| Formula | System | Method | Remark | Result |
|---|---|---|---|---|
| SiH4* + Cl* → SiH3* + HCl* on Rh(111) (6.0 Cl/nm² precoverage) | 1.01 nm² cell | harmonic transition-state theory on rev-vdW-DF2 | this method missed its lab check on clean surfaces' barriers; a pose with a barely broken bond is lower; an adsorbed state may be short-lived; it may split as it lands | log10 of the forward rate constant in s⁻¹ (200 °C, per site at unit coverages) 6.8; log10 of the forward rate constant in s⁻¹ (300 °C, per site at unit coverages) 8.0; log10 of the forward rate constant in s⁻¹ (400 °C, per site at unit coverages) 8.8 |
| reaction Ir(CH2CHCHCH2)(Cp)* + O* → Ir(cyclo[CCHCHCHCH])(CH2CHCHCH2)* + OH* on Ir(211) | - | harmonic transition-state theory on optB88-vdW//rev-vdW-DF2 | the same calculation in rev-vdW-DF2 missed its lab check on barriers; the barrier may be far too high, as the path may not begin at the reactant's lowest pose | log10 of the forward rate constant in s⁻¹ (200 °C, per site at unit coverages) 0.4; log10 of the forward rate constant in s⁻¹ (300 °C, per site at unit coverages) 2.6; log10 of the forward rate constant in s⁻¹ (400 °C, per site at unit coverages) 4.2; log10 of the backward rate constant in s⁻¹ (300 °C, per site at unit coverages) -11.2 |
| reaction Mo(cyclo[CCHCHCHCHCH])(C6H6)* → Mo(C6H6)* + cyclo[CCHCHCHCHCH]* on Si-terminated tetragonal MoSi2(112) | - | harmonic transition-state theory on r2SCAN+rVV10//rev-vdW-DF2 | the same calculation in rev-vdW-DF2 missed its lab check on barriers; the path may rise further; only an estimate, as no saddle converged | log10 of the forward rate constant in s⁻¹ (200 °C) 4.5; log10 of the forward rate constant in s⁻¹ (300 °C) 5.9; log10 of the forward rate constant in s⁻¹ (400 °C) 6.9; log10 of the backward rate constant in s⁻¹ (300 °C, per site at unit coverages) -7.6 |
| the reaction CH3CH(O)CH2NCH* → CH3CH(O)CH2NC* + H* on Ni-terminated δ-Ni2Si(100) (axes b < a < c) | - | harmonic transition-state theory on RPBE//rev-vdW-DF2 | - | log10 of the forward rate constant in s⁻¹ (200 °C) 3.7; log10 of the forward rate constant in s⁻¹ (300 °C) 5.5; log10 of the forward rate constant in s⁻¹ (400 °C) 6.7; log10 of the backward rate constant in s⁻¹ (300 °C, per site at unit coverages) 5.7 |
| the reaction MoO2Cl2* → MoOCl2* + O* on Mo(110) | - | harmonic transition-state theory on r2SCAN+rVV10//rev-vdW-DF2 | the same calculation in rev-vdW-DF2 missed its lab check on barriers; the saddle has no imaginary mode on a rigid slab; it probably has a faster way to split; further bonds break past the saddle | log10 of the forward rate constant in s⁻¹ (200 °C) 8.9; log10 of the forward rate constant in s⁻¹ (300 °C) 9.6; log10 of the forward rate constant in s⁻¹ (400 °C) 10.1; log10 of the backward rate constant in s⁻¹ (300 °C, per site at unit coverages) 6.7; log10 of the reaction probability per collision from the gas (300 °C) 0.0 |
| the reaction CH3C(CH3)NH* → CH3C(CH3)N* + H* on N/Ti-terminated TiN(100) | - | harmonic transition-state theory on RPBE//rev-vdW-DF2 | - | log10 of the forward rate constant in s⁻¹ (200 °C) 3.9; log10 of the forward rate constant in s⁻¹ (300 °C) 5.6; log10 of the forward rate constant in s⁻¹ (400 °C) 6.8; log10 of the backward rate constant in s⁻¹ (300 °C, per site at unit coverages) 7.6; log10 of the reaction probability per collision from the gas (300 °C) -9.5 |
| SiCl2* → SiCl* + Cl* on Si-terminated CoSi2(111) with 16.1 Si/nm² preadsorbed | 1.12 nm² cell | harmonic transition-state theory on RPBE//rev-vdW-DF2 | - | log10 of the forward rate constant in s⁻¹ (200 °C) 6.4; log10 of the forward rate constant in s⁻¹ (300 °C) 7.5; log10 of the forward rate constant in s⁻¹ (400 °C) 8.3; log10 of the backward rate constant in s⁻¹ (300 °C, per site at unit coverages) 4.9; log10 of the reaction probability per collision from the gas (300 °C) -0.5 |
| reaction Ti(N(CH3)2)(Cp)* → Ti(N(CH3)2)* + (Cp)* on Al-terminated γ-TiAl(110) | - | harmonic transition-state theory on rev-vdW-DF2 | this method missed its lab check on barriers | log10 of the forward rate constant in s⁻¹ (200 °C) -7.7; log10 of the forward rate constant in s⁻¹ (300 °C) -3.9; log10 of the forward rate constant in s⁻¹ (400 °C) -1.3; log10 of the backward rate constant in s⁻¹ (300 °C, per site at unit coverages) 8.7 |
| conversion of adsorbed NH3 and adsorbed oxygen into adsorbed NH2 and adsorbed OH on Cu(111) | - | harmonic transition-state theory on rev-vdW-DF2 | this method missed its lab check on barriers; a lower minimum lies just before the saddle | log10 of the forward rate constant in s⁻¹ (200 °C, per site at unit coverages) 8.2; log10 of the forward rate constant in s⁻¹ (300 °C, per site at unit coverages) 9.1; log10 of the forward rate constant in s⁻¹ (400 °C, per site at unit coverages) 9.7 |
| the reaction Ru(chd)(CO)3* → Ru(chd)(CO)2* + CO* on Ru(0001) | chd: 1,3-cyclohexadiene | harmonic transition-state theory on optB88-vdW//rev-vdW-DF2 | the same calculation in rev-vdW-DF2 missed its lab check on barriers | log10 of the forward rate constant in s⁻¹ (200 °C) 12.0; log10 of the forward rate constant in s⁻¹ (300 °C) 12.2; log10 of the forward rate constant in s⁻¹ (400 °C) 12.4; log10 of the backward rate constant in s⁻¹ (300 °C, per site at unit coverages) 5.1; log10 of the reaction probability per collision from the gas (300 °C) 0.0 |
| Ta(NH3)F2* dissociation to Ta(NH2)F2* + H* over ε-TaN(10-11) with N termination | - | harmonic transition-state theory on rev-vdW-DF2 | this method missed its lab check on barriers | log10 of the forward rate constant in s⁻¹ (200 °C) 6.8; log10 of the forward rate constant in s⁻¹ (300 °C) 7.8; log10 of the forward rate constant in s⁻¹ (400 °C) 8.5; log10 of the backward rate constant in s⁻¹ (300 °C, per site at unit coverages) -5.0 |
| elementary step SiF2N(CH3)2* → SiFN(CH3)2* + F* on the Si-terminated (011) surface of MnP-type RhSi (axes b < a < c) | - | harmonic transition-state theory on r2SCAN+rVV10//rev-vdW-DF2 | the same calculation in rev-vdW-DF2 missed its lab check on barriers | log10 of the forward rate constant in s⁻¹ (200 °C) 4.8; log10 of the forward rate constant in s⁻¹ (300 °C) 6.2; log10 of the forward rate constant in s⁻¹ (400 °C) 7.2; log10 of the backward rate constant in s⁻¹ (300 °C, per site at unit coverages) 6.0 |